Formula, Space group, Case, Theory, Remark, Result
MoGa3, "P42/mnm, no. 136", "neutral interstitial H atom (H_i), periodic cell with 32 atoms", HSE06, -, calculated width of the largest electronic gap close to E_F 0.402 eV; calculated E_LUMO − E_HOMO 0.000 eV
Pd6BC, "P312, no. 149", -, LAK, -, D(E) averaged from about 0.4 eV below to about 0.4 eV above E_F 0.382 states/eV per atom
Ca4BiTe2I, I4/mmm, -, HSE06, -, volume per atom 34 A^3/atom
(110)-oriented WIr2Ga surface, "P4/mmm, no. 123", 10.0 Å thick layer, r2SCAN, -, γ_surf 2.7 J/m²
(110)-oriented XA-type Mn2FeAl surface, -, 6.0 Å thick layer, PBEsol+DMFT, -, calculated VBM–CBM gap 0.0 eV
WTi2SnS8, "C2/m, no. 12", -, HSE06, -, D(E) averaged from about 0.4 eV below to about 0.4 eV above E_F 0.267 states/eV per atom
(001)-oriented CoGeO3 surface, "C2/c, no. 15", 7.4 Å thick layer, r2SCAN, -, largest on-site spin moment 2.628 μ_B
W2MoVO8, Cmm2, "(010) surface, 3.4 Å film", PBEsol, doubtful, electron work function 5.2 eV